DFT results

At the DFT (PBEsol) level, perovskite (BaZrO3)_8 containing 1 Zr-site Ta and 1 O-site N (most favorable arrangement found, cell and ions relaxed, space group P4, referred to pseudo-cubic axes a ≤ b ≤ c) (remark: not checked against measurements; includes local shifts around the defects) shows a mean Zr polar displacement along the a axis of 0.000 Å, a mean polar off-centring of zirconium along the b axis of 0.000 Å, a mean Zr polar displacement along the c axis of 0.014 Å and an ionic polarisation using formal charges of 4.0 μC cm⁻². According to r²SCAN on HSE06 geometries, the S_O–Va_O complex in monoclinic gallium oxide (charge +1, spin 1/2, on the O site with 3 Ga at a mean 1.91 Å and the O site with 3 Ga at a mean 1.91 Å, about C1 symmetry, nucleus: S with 3 Ga at 2.19 to 2.37 Å, part of the defect, 2.78 Å from the atom with the most spin) (remark: this charge is never the stable one) has a CQ(³³S) of 6.36 MHz and a Voronoi spin population of the atom of 0.076 electrons. According to r²SCAN+rVV10, the etch step (*Ge)(*GeH)2Ge• + SF4(g) → (*Ge)(*GeH)2GeF + SF3(g) (the dangling bond taking F from SF4) on H-Ge(110) surface with each top Ge atom singly terminated (1.36 nm² supercell) has a Δμ⊥ per cell (initial surface → TS, outward positive) of -0.35 e Å, a net charge on the reacting Ge atom at the transition state from Hirshfeld population analysis of 0.10 e, a net charge on the reacting S atom at the transition state from Hirshfeld population analysis of 0.41 e and a net charge on the reacting F atom at the transition state from Hirshfeld population analysis of -0.17 e. According to RPBE on PBEsol geometries, Ta-site Au impurity at the mixed dislocation (b = 1/2⟨111⟩, character angle 71°) in cubic tantalum [Im-3m, No. 229] (dislocation with b = 1/2⟨111⟩ lying along ⟨111⟩ in the (110) slip plane, defect–image distance 8.5 Å along the line) (remark: the same calculation in r2SCAN missed its lab check) has a defect–dislocation interaction energy, with attraction counted as positive of 0.20 eV. According to r²SCAN+rVV10, the reaction Si-CH3 + CH3OH → Si-OCH3 + CH4 of one molecule with one Si-CH3 bond in organosilicate glass (SiCOH) with CH3/Si = 1 (Si22C22O33H66 model) (one 1.85 Å Si–C bond chosen for a low transition state, attacked Si bonded to 2 O and 2 C, leaving C bonded to 3 H and 1 Si at 111°, 111° and 112° to the bond, before the molecule arrives) (remark: the glass is a bond-switching model) has a net Bader charge of the silicon atom under attack of 3.04 e and an atoms-in-molecules (AIM) net charge of the leaving carbon of -0.73 e. According to r²SCAN+rVV10, the band of the bend of OH bonded to Si (mixed with the Si-O stretch of OH bonded to Si; motion of the slab's own bonds; the higher in wavenumber of 2 such; one mode per cell) at the reacting site before the step O-SiMe3* + [AlMe2(OiPr)]2 → O-Al2Me3(OiPr)2* + SiMe4 (earlier: SiMe3(NMe2) binds at O-H and loses NMe2 as HNMe2) on hydroxylated α-cristobalite SiO2(101) (single silanols, 4.9 OH/nm²) (1.6 nm² supercell) (remark: not checked against measurements) has an IR intensity per cell with the field normal to the surface of 0.4 km/mol. According to PBEsol on HSE06 geometries, a Ru_i center in alpha-alumina [R-3c, No. 167] (charge state -1, total spin 1/2, approximate point group C1) (remark: this charge is never the stable one) has a net spin magnetization summed over all Al sites of 0.07 electrons, a net spin magnetization summed over all O sites of 0.27 electrons and a net spin magnetization summed over all Ru sites of 0.66 electrons. According to PBEsol ΔSCF on r²SCAN+rVV10 geometries, a C atom (in C7H11NZr; bonded to H, 2 C and Zr; one of 5 alike) of the adsorbed product of the step O-H* + O-Zr(C5H5)(NMe2)2* → (O)2Zr(C5H5)(NMe2)* + HNMe2 (earlier: ZrCp(NMe2)3 binds at O-H and loses NMe2 as HNMe2) on a-InGaZnO4 with OH coverage of 6.9 nm⁻² (surface concentration Γ = 0.86 nm⁻²) (remark: its lab check passed, but had no case like this; one small patch, and a learned potential made the glass; the surface is metastable, as it has a lower form; the product may have lower forms) has a C 1s binding energy (referenced to the vacuum level of the adsorbate-free surface, calibrated to one measured line) of 289.91 eV. At the r²SCAN on HSE06 geometries level, the Nb_Hf–Sc_Hf complex in monoclinic hafnium oxide (charge -1, spin 1/2, about C1 symmetry, nucleus: O with 1 Nb at 1.96 Å, 1 Hf at 2.10 Å and 1 Sc at 2.10 Å, 1.96 Å from the atom with the most spin) shows a CQ(¹⁷O) of 1.71 MHz and a Voronoi spin population of the atom of 0.026 electrons. According to r2SCAN meta-GGA, Sn substituting for In at the P core of a 30° Shockley partial in cubic indium phosphide [F-43m, No. 216] (Burgers vector 1/6⟨112⟩, line along ⟨110⟩, glide plane (111), core structure: glide set, with its core atoms paired along the line, one defect per 16.7 Å of line) has a nearest-neighbour distance of Sn in the bulk, charge state +1 of 2.54 Å and a Löwdin charge of Sn in the bulk, charge state +1 of 0.59 e. According to harmonic transition-state theory on optB88-vdW//rev-vdW-DF2, the reaction Rh(hfac)(CO)2* + O* → Rh(hfac)(CO)* + CO2* on Rh(211) precovered with 5.6 O per nm² (1.78 nm² cell, hfac: hexafluoroacetylacetonate) (remark: the same calculation in rev-vdW-DF2 missed its lab check on clean surfaces' barriers; the layer rearranges into a higher form than its reference, and a lower one may exist; the barrier may be too high, as the path starts above the reactants' lowest state; the barrier may be too low, as DFT didn't follow the whole path; may be too fast, as any rise to the separated fragments isn't counted) has a base-10 logarithm of the per-site forward rate constant in s⁻¹ at 200 °C and unit coverages of -4.0, a base-10 logarithm of the per-site forward rate constant in s⁻¹ at 300 °C and unit coverages of -1.0 and a base-10 logarithm of the per-site forward rate constant in s⁻¹ at 400 °C and unit coverages of 1.0. According to ωB97M-V/SMD//B3LYP-D4, cleavage of the Si-O bond of Si(OH)2-O by HF with HCl in aqueous solution, ring Si(OH)2O(SiH2O) (cluster model of strained SiO2) (reactants plus 3 explicit H2O, preformed etchant complex conc. 1 M, associative mechanism) (remark: this method missed its lab check) has a free energy of activation ΔG_act (25 °C, max. rise from reactants or any prior minimum) of 27.4 kJ mol⁻¹ and a log10(k_Eyring/s⁻¹) per bond at 25 °C with 1 mol/L pre-associated etchant of 8.0. According to r2SCAN meta-GGA, Sb substituting for Cu in amorphous Cu50Ta50 (unweighted average over sites) (remark: not checked against measurements; a learned potential made the glass; only 2 sites gave a value) has a substitutional defect formation energy (bulk Sb and bulk Cu reservoirs) of 0.23 eV. According to r²SCAN+rVV10 on rev-vdW-DF2 geometries, an ordered monolayer of the carboxylic acid C12H24O2 (R-COOH → RCOO* + ½ H2, R = undecyl) on (111) face of bare gold (3.92 × 10¹⁴ molecules/cm², 2 per cell) (remark: not checked against measurements; without the herringbone reconstruction) has a per-molecule reaction energy ΔEr (from the uncoated surface and gaseous reactant, ΔEr < 0 favorable) of -0.67 eV and a work function of the bare surface of 5.30 eV. At the r²SCAN ΔSCF on r²SCAN+rVV10 geometries level, an N atom (bonded to 2 C and Zr; N-C 1.45 Å, N-Zr 2.08 Å) of intact adsorbed Zr(NMe2)4 on bare Cu(111) (coverage 0.67 per nm²) (remark: not checked against measurements) shows an initial-state part of the N 1s shift (relative to N bonded to 2 C and Zr in gaseous Zr(NMe2)4, after adding the adsorbate-free surface's work function) of 1.54 eV. At the r²SCAN+rVV10//rev-vdW-DF2 level, the reaction SiN(CH3)2* → N(CH3)2* + Si* on Ru/Si-terminated CsCl-type RuSi(110) precovered with 14.4 Si per nm² (0.97 nm² cell) (remark: the same calculation in rev-vdW-DF2 missed its lab check on clean surfaces' barriers; the surface itself rearranges) shows an Ea from the adsorbed reactant of 0.97 eV and a TS energy shift, covered minus clean surface, gas-referenced of 0.32 eV. According to transition-state theory on r²SCAN+rVV10, the reaction Al-N + H2S → Al-SH + H-N of one molecule with one Al-N bond in amorphous AlN (at one 1.84 Å bond picked for a low transition state, with the attacked Al bonded to 4 N, and the leaving N to 4 Al at angles of 87°, 119° and 125° to the bond) (remark: not checked against measurements; a learned potential made the glass; other bonds change too; the search is unsure in glasses with a metal; the attacked bond doesn't fully break; no tunnelling or back reaction) has a log10(k/s⁻¹) at 400 °C, with the molecule already next to the bond of 8.5, a log10 per-bond rate (s⁻¹, equilibrated with 1 bar of gas, 400 °C) of -11.2, a log10(k/s⁻¹) at 900 °C, with the molecule already next to the bond of 10.5 and a log10 per-bond rate (s⁻¹, equilibrated with 1 bar of gas, 900 °C) of -4.6. According to ωB97M-V/C-PCM//B3LYP-D4, the aqueous cleavage of the Si-N bond of Si(NH2)2(OH)-NH2 (a cluster model of silicon nitride) by water (3 further explicit waters, in pure water, a second alternative to the lowest path found, associative path) (remark: this method missed its lab check; ωB97M-V's Si-N barriers are far below those from measured etch rates) has a free energy of activation ΔG_act (25 °C, max. rise from reactants or any prior minimum) of 72.7 kJ mol⁻¹. According to LC-ωPBE-D3(BJ)/SMD//B3LYP-D4, the aqueous cleavage of the P-O bond of PO(OH)2-OPO(OH)2 (a cluster model of phosphosilicate glass) by F⁻ (extra explicit waters: 3, etchant: 1 M, mechanism: associative) (remark: this method missed its lab check; the change with temperature is unreliable) has a lg(k/s⁻¹) per bond from Eyring theory at 80 °C and c(etchant) = 1 mol/L of -1.0. At the rev-vdW-DF2 level, the reaction CHCHCHC* → CHCHC* + CH* on Mo/Si-terminated tetragonal MoSi2(110) (remark: this method missed its lab check) shows an Ea from the adsorbed reactant of 1.37 eV. According to HSE06 hybrid DFT, the Y_La–Y_La complex in hexagonal lanthanum oxide (charge +1, spin 1/2, about Cs symmetry, nucleus: O with 1 O at 2.36 Å, 2 Y at 2.56 Å and 4 La at 2.64 to 3.08 Å, with the most spin) has a ¹⁷O HFC principal value Aii (lowest in magnitude) of 36.0 MHz, a ¹⁷O HFC principal value Aii (second largest in magnitude) of 37.4 MHz, a largest-magnitude principal value of the ¹⁷O hyperfine tensor of -241 MHz and a core contribution to the ¹⁷O Fermi contact term of 81.0 MHz. At the r²SCAN+rVV10 level, rutile TiO2 with 1 Ti replaced by In and 1 interstitial hydrogen in a supercell of 16 formula units (lowest-energy configuration found, relaxed to zero stress, space group P1, parent rutile axes with a ≤ b) (remark: not checked against measurements; the rutile cell can't hold a distortion that may lower it; undoped rutile TiO2 comes out much too soft; includes local shifts around the defects) shows a mean Ti polar displacement along the a axis of 0.021 Å, a mean polar off-centring of titanium along the b axis of 0.013 Å and a mean Ti polar displacement along the c axis of 0.017 Å. At the r2SCAN meta-GGA level, C-site S at a perfect (undissociated) screw dislocation in cubic silicon carbide [F-43m, No. 216] (Burgers vector 1/2⟨110⟩, line along ⟨110⟩, core structure: glide set, reconstructed with a double period, one defect per 12.3 Å of line) shows a nearest-neighbour distance of S in the bulk, charge state +2 of 2.18 Å and a Löwdin charge of S in the bulk, charge state +2 of 0.02 e. At the r2SCAN meta-GGA level, a Ga atom (bonded to 4 O; 2.97 Å from the defect) at an O vacancy (charge 0; the missing O was bonded to 2 Ga and 1 Zn; nearest metals Ga at 1.6 Å, Ga at 1.9 Å, Zn at 2.6 Å, Ga at 3.0 Å and Ga at 3.1 Å) in amorphous In-Ga-Zn-O (In:Ga:Zn = 1:2:1) (remark: such values missed their lab check; a learned potential made the glass; the sign means little, as η is near 1) shows a NQCC C_Q for Ga-71 of -9.3 MHz and an asymmetry parameter η of the electric field gradient tensor of 0.97.